DFT results

GGA-PBEsol run on gamma-MnSe (remark: not the ground state; doubtful: two programs disagree under PBEsol) finished: formation enthalpy = -0.13 eV/atom [measured: MnSe (α, Fm-3m): formation enthalpy = -174.2 kJ/mol (298.15 K, weighted average of high-temperature measurements, vapour pressure and emf)]
HSE run on cubic potassium manganese chloride (K₂MnCl₆) (space group Fm-3m) finished: formation enthalpy = -1.50 eV/atom
HSE run on orthorhombic iridium palladium germanide (IrPdGe₂) (space group Pmn2₁) finished: formation enthalpy = -0.55 eV/atom
r²SCAN run on hexagonal zirconium titanium antimonide (ZrTi₆Sb₆) (space group P6/mmm) finished: formation enthalpy = -0.64 eV/atom
r2SCAN+SOC run on cubic rhodium aluminum boride (Rh₆Al₂B) (space group Fm-3m) finished: formation enthalpy = -0.55 eV/atom
HSE06+D3(BJ) run on ZrSeTe (space group P63mc) (remark: doubtful: it includes the strain energy of another functional's geometry) finished: formation enthalpy = -1.26 eV/atom
r²SCAN run on monoclinic cesium sodium telluride (Cs₅Na₃Te₈) (space group Cm) (remark: doubtful: it includes the strain energy of another functional's geometry) finished: formation enthalpy = -0.94 eV/atom
WC run on monoclinic Sr₂Ba₂N₂FBr (space group P2/m) (remark: doubtful: it includes the strain energy of another functional's geometry) finished: formation enthalpy = -1.83 eV/atom
GGA-PBEsol run on rhombohedral scandium zirconium nitride (Sc₃Zr₂N₄) (space group R-3m) finished: formation enthalpy = -1.84 eV/atom
r²SCAN run on monoclinic zirconium palladium platinum arsenide (Zr₃PdPt₃As₄) (space group Cm) finished: formation enthalpy = -0.91 eV/atom
SevenNet-0 (machine-learned potential) run on tetragonal Ni₄Zr₃As₂Sb₂ (space group I-42m) finished: formation enthalpy = -0.64 eV/atom
MACE-MPA-0 (machine-learned potential) run on tetragonal hafnium niobium antimonide (Hf₂NbSb) (space group P4/mmm) finished: formation enthalpy = -0.32 eV/atom
DFT-LDA run on orthorhombic nickel tin antimonide (Ni₈Sn₂Sb) (space group Immm) (remark: doubtful: it includes the strain energy of another functional's geometry) finished: formation enthalpy = -0.08 eV/atom
r2SCAN+SOC run on monoclinic Au₄Ag₂Cd₃ intermetallic (space group C2/m) (remark: doubtful: it includes the strain energy of another functional's geometry) finished: formation enthalpy = -0.12 eV/atom
DFT-LDA run on tetragonal barium iridium arsenide (BaIr₂As₂) (space group I4/mmm) (remark: doubtful: it includes the strain energy of another functional's geometry) finished: formation enthalpy = -0.66 eV/atom
PBEsol+D3(BJ) run on hexagonal NaSrBi intermetallic (space group P-62m) (remark: doubtful: it includes the strain energy of another functional's geometry) finished: formation enthalpy = -0.77 eV/atom
PBEsol+D3(BJ) run on monoclinic ZnSr₂PAs (space group P2₁/m) (remark: doubtful: it includes the strain energy of another functional's geometry) finished: formation enthalpy = -0.90 eV/atom
GGA-PBEsol run on trigonal K₂Fr₄I₅Cl (space group P-3m1) finished: formation enthalpy = -1.65 eV/atom
GGA-PBEsol run on orthorhombic Au₄CuGa₂ intermetallic (space group Pbam) finished: formation enthalpy = -0.13 eV/atom
HSE run on orthorhombic zirconium zinc oxide (Zr₃ZnO) (space group Cmcm) finished: formation enthalpy = -1.27 eV/atom
PET-OMAD-S (machine-learned potential) run on orthorhombic barium yttrium silver selenide (BaYAgSe₃) (space group Cmcm) finished: formation enthalpy = -1.57 eV/atom
GGA-PBEsol run on rhombohedral Ti₄Ru₃ intermetallic (space group R-3) finished: formation enthalpy = -0.63 eV/atom
GGA-PBEsol run on monoclinic silver zinc gallium telluride (AgZn₂GaTe₄) (space group Pm) finished: formation enthalpy = -0.26 eV/atom
PET-OMat-S (machine-learned potential) run on tetragonal Y₅Pd₄Ga intermetallic (space group P4/mmm) finished: formation enthalpy = -0.83 eV/atom
BEEF-vdW run on orthorhombic Pt₅Cu intermetallic (space group Cmmm) finished: formation enthalpy = -0.08 eV/atom
GGA-PBEsol run on orthorhombic ScTi₃ intermetallic (space group Pmmn) finished: formation enthalpy = 0.05 eV/atom
AM05 run on orthorhombic magnesium zinc cadmium oxide (MgZnCd₂O₄) (space group Pmmm) finished: formation enthalpy = -1.45 eV/atom
HSE run on rhombohedral Cd₈SeTe₇ (space group R3m) finished: formation enthalpy = -0.61 eV/atom
HSE run on tetragonal silver mercury aluminum sulfide (AgHg₂AlS₄) (space group I-42m) finished: formation enthalpy = -0.57 eV/atom
r2SCAN+SOC run on Sc4Pt2AuAg (space group R-3m) (remark: doubtful: it includes the strain energy of another functional's geometry) finished: formation enthalpy = -0.97 eV/atom
MACE-MPA-0 (machine-learned potential) run on tetragonal MgLaSn intermetallic (space group P4/nmm) finished: formation enthalpy = -0.59 eV/atom
AM05 run on monoclinic titanium vanadium oxide (TiVO₄) (space group C2/m) (remark: doubtful: it includes the strain energy of another functional's geometry) finished: formation enthalpy = -2.76 eV/atom